Computed values

Calculations on Cd5O4(OH)2 (P-3m1) with r2SCAN+rVV10 yield a field gradient Vzz (H) of 4.45 ×10²¹ V/m², a field gradient's asymmetry (H) of 0.00, a quadrupole coupling size (H) of 0.308 MHz and a highest NQR line (H) of 0.231 MHz.
With r2SCAN+U, we obtain for FeMnO4 (P2/c, no. 13) a mean Bader charge (Mn) of 2.04 e, a mean Bader charge (Fe) of 2.02 e and a mean Bader charge (O) of -1.01 e.
With r2SCAN, we obtain for PtCo5 (Amm2, no. 38) a states at the Fermi level per eV per atom of its element (Co 3d) of 0.77 and a states at the Fermi level per eV per atom of its element (Pt 5d) of 0.31.
With r2SCAN, we obtain for AuLa5Ge3 (P-62m, no. 189) a states at the Fermi level of 0.49 per eV per atom.
Calculations on MgCaGe2O6 (C2/c, no. 15) with r2SCAN yield an electron mass (at 7° from c) of 0.39 m_e, an electron mass (at 7° from the normal to the bc plane) of 0.41 m_e and an electron mass (along b) of 0.44 m_e.
Calculations on CuScSi (P-62m, no. 189) with r2SCAN yield a bulk modulus of 120 GPa.
Calculations on Sn2PtPdBa (I-4m2, no. 119) with r2SCAN yield an electrons per atom (filled shells, Ba 5p) of 6.0, a band centre from the Fermi level (filled shells, Ba 5p) of -13.67 eV, an electrons per atom (filled shells, Pd 4d) of 9.4, a band centre from the Fermi level (filled shells, Pd 4d) of -3.11 eV, an electrons per atom (filled shells, Pt 5d) of 9.2 and a band centre from the Fermi level (filled shells, Pt 5d) of -3.21 eV.
With r2SCAN, we obtain for Ta2V4Au3C3 (C2/c) a states at the Fermi level per eV per atom of its element (Ta 5d) of 0.70, a states at the Fermi level per eV per atom of its element (V 3d) of 1.21, a states at the Fermi level per eV per atom of its element (Au 5d) of 0.19 and a states at the Fermi level per eV per atom of its element (C 2p) of 0.071.
Calculations on CrLa2C2 (P4_2/mnm, no. 136) with r2SCAN yield a log moment slope with log volume of 3.43 and a hydrostatic bulk modulus of 96.8 GPa.
With r2SCAN, we obtain for NiPdPt (Cmcm) an electrons per atom (filled shells, Ni 3d) of 8.7, a band centre from the Fermi level (filled shells, Ni 3d) of -2.39 eV, an electrons per atom (filled shells, Pd 4d) of 9.3, a band centre from the Fermi level (filled shells, Pd 4d) of -2.70 eV, an electrons per atom (filled shells, Pt 5d) of 9.0 and a band centre from the Fermi level (filled shells, Pt 5d) of -3.32 eV.
With r2SCAN, we obtain for RhNi5Ti6 (C2/m, no. 12) a resistivity times mean free path along worst axis of 22.7 ×10⁻¹⁶ Ω m² and a spin polarisation of current of 15 %.
Calculations on C7H8AuBrN2 (P-1) with r2SCAN+rVV10 yield an electrons per atom (filled shells, N 2p) of 3.0, a band centre from the valence band top (filled shells, N 2p) of -5.89 eV, an electrons per atom (filled shells, H 1s) of 0.6, a band centre from the valence band top (filled shells, H 1s) of -6.24 eV, an electrons per atom (filled shells, Au 5d) of 9.5 and a band centre from the valence band top (filled shells, Au 5d) of -2.14 eV.
Calculations on Ag3BaGe (I4mm, no. 107) with r2SCAN yield a mean Bader charge (Ba) of 1.31 e, a mean Bader charge (Ag) of -0.31 e and a mean Bader charge (Ge) of -0.37 e.
Calculations on Ag2RuSc8 (C2/m, no. 12) with r2SCAN yield an elastic constant (C44) of 41.8 GPa, an elastic constant (C55) of 27.2 GPa, an elastic constant (C66) of 43.5 GPa, an elastic constant (C15) of -1.0 GPa, an elastic constant (C25) of 2.7 GPa and an elastic constant (C35) of -1.0 GPa.
With r2SCAN+rVV10, we obtain for Cs2Mg2BiP (P4mm) an electron density of states mass of 0.48 m_e, an effective density of conduction states at 300 K of 8.4e+18 per cm³, a distance to the next conduction band of 0.22 eV, a hole mass of 0.59 m_e, a hole density of states mass of 2.0 m_e and an effective density of valence states at 300 K of 7e+19 per cm³.
Calculations on CuCoZr4As2 (Pm, no. 6) with r2SCAN yield a plasma frequency of 1.57 eV, a rms Fermi velocity of 1.67 ×10⁵ m/s, a resistivity times mean free path of 37.1 ×10⁻¹⁶ Ω m², a lowest plasma frequency of 1.16 eV, a highest plasma frequency of 1.78 eV and a resistivity times mean free path along best axis of 29.1 ×10⁻¹⁶ Ω m².
With r2SCAN+rVV10, we obtain for PuFr2Te3 (C2/m, no. 12) an energy of formation of -1.20 eV/atom.
Calculations on GaRb3F6 (P-1, no. 2) with r2SCAN shifted to the HSE06 gap yield an onset of direct absorption at 1 per μm of 8.62 eV, a calculated onset above band gap of 0.45 eV, an onset of direct absorption at 10 per μm of 9.16 eV, a direct absorption at 589 nm of 0.00 per μm and an efficiency of an ideal solar cell 0.5 μm thick by direct absorption of 0.0 %.
With r2SCAN, we obtain for NbCuO3Cl (P-1, no. 2) an electron mass (at 24° from the normal to the bc plane) of 4.2 m_e, an electron mass (at 14° from [111]) of 9.1 m_e and an electron mass (at 16° from the normal to the ac plane) of 19 m_e.
With r2SCAN, we obtain for Mg14CoSb (P-6m2) a states at the Fermi level of 0.40 per eV per atom.
Calculations on LaSrGe3 (Cmcm, no. 63) with r2SCAN yield an energy of formation of -0.69 eV/atom.
Calculations on MnNiTeS (R3m, no. 160) with r2SCAN+rVV10 yield an electrons per atom (filled shells, Te 5p) of 4.3, a band centre from the Fermi level (filled shells, Te 5p) of -3.29 eV, an electrons per atom (filled shells, S 3p) of 4.8 and a band centre from the Fermi level (filled shells, S 3p) of -3.74 eV.
Calculations on KRb2AsBr6 (Fm-3m, no. 225) with r2SCAN+rVV10 shifted to the HSE06 gap yield a refractive index at long wavelengths of 1.92, an electronic permittivity of 3.70, a refractive index at 589 nm of 2.01, a Abbe number of 13, an onset of direct absorption at 1 per μm of 3.69 eV and a calculated onset above band gap of 0.00 eV.
With r2SCAN+rVV10, we obtain for r-BN (R3m, no. 160) a hole mass (in the ab plane) of 0.68 m_e and a hole mass (along c) of 4.0 m_e.
Calculations on CaSO3 (P2_1/m, no. 11) with r2SCAN yield a nearest neighbours (S–O) of 1.53 Å and a nearest neighbours (Ca–O) of 2.46 Å.
Calculations on ZnCu8Sc3 (R3m, no. 160) with r2SCAN yield a bulk modulus of 121 GPa.
Calculations on the 119Sn Mössbauer spectrum of Na2Hf2SnTe6 (C2/m) with r2SCAN+rVV10 yield an isomer shift against CaSnO3 or SnO2 (Sn) of 3.60 mm/s, a quadrupole splitting (Sn) of 0.34 mm/s, a field gradient Vzz (Sn) of -4.03 ×10²¹ V/m² and a field gradient's asymmetry (Sn) of 0.33.
Calculations on Au4Zn3 (R-3) with r2SCAN yield a field gradient Vzz (Zn) of -1.31 ×10²¹ V/m², a field gradient's asymmetry (Zn) of 0.43, a quadrupole coupling size (Zn) of 3.85 MHz and a highest NQR line (Zn) of 1.12 MHz.
With r2SCAN, we obtain for In3Au6Cu (R-3, no. 148) an energy of formation of -0.15 eV/atom.
With r2SCAN, we obtain for MgCu4ZnIn2 (P4/mmm) a states at the Fermi level per eV per atom of its element (Cu 3d) of 0.050, a states at the Fermi level per eV per atom of its element (Zn 3d) of 0.006, a states at the Fermi level per eV per atom of its element (In 5s) of 0.045 and a states at the Fermi level per eV per atom of its element (In 5p) of 0.36.
With r2SCAN+rVV10, we obtain for Cs2SiS3 (C2/m) an elastic constant (C46) of 0.4 GPa.
With r2SCAN+rVV10, we obtain for Bi4Pd (P4/nbm, no. 125) a width of hyperbolic range of 0.00 eV and a mean interband ε2 from 800 to 2500 nm of 51.